r²SCAN on r²SCAN+rVV10 geometries run on bare monoclinic HfO2(-111), adsorbed product of the step CCTBA → CO* + C11H10Co2O5* (CCTBA dissociates at its Co-C bond), coverage 0.76 per nm² (remark: the product may have lower forms) finished: ΔE_vac relative to the adsorbate-free surface = -0.46 eV